DFT results

- Hf2SSe3, Te substituting for Se (site 1 of 3) in a sheet, 1 in 18: HSE computed widest gap near the Fermi level 1.286 eV, computed gap between filled and empty levels 1.286 eV
- ordered MoIn0.5Ga0.5O4 (Imm2, No. 44): r²SCAN volume 11.3 Å³ per atom
- hexagonal La2O3 (P-3m1), Pb substituting for La, 1 in 18: TASK net spin moment of the cell 1 μB, largest spin moment on one atom 0.202 μB
- Au3TaSe4 (P-43m, No. 215), vanadium replacing tantalum, site fraction 1/4: r²SCAN lattice constant a 6.061 Å, mean distance from the doped site to its 4 nearest neighbours 2.419 Å, change in volume per atom -0.846 %
- Ag5Se2S (Imm2, No. 44): HSE density of states within about 0.2 eV of the Fermi level 0.411 states/eV per atom
- RbZnP (P6_3/mmc, No. 194), (11-20) facet, 8.1 Å thick: DFT-LDA electron affinity 2.48 eV
- BaHfAs2 (R-3m, No. 166), (11-20) facet, 4.0 Å thick: r²SCAN ionization energy 3.98 eV
- ordered Rb0.5Na0.5MgP (P4mm, No. 99), arsenic replacing phosphorus (site 2 of 2), 25% As doping: HSE computed widest gap near the Fermi level 1.765 eV, computed gap between filled and empty levels 1.765 eV
- Hf4TiN5 (I4/m), (110) surface, 14.9 Å film: r2SCAN+D3(BJ) work function 2.75 eV
- CrRh8 (I4/mmm, No. 139): GGA-PBEsol lowest optical phonon at the zone centre (negative if imaginary) 140.6 cm⁻¹
- Ti5NbNi6Ag3 (Cmmm), middle pair: PET-OMAD-S (machine-learned potential) interaction energy of the pair (negative for attraction) 0.013 eV
- scheelite-type BaWO4 (I41/a), Cu substituting for W, 12.5% Cu: DD-RSH-CAM (remark: doubtful) computed widest gap near the Fermi level 5.345 eV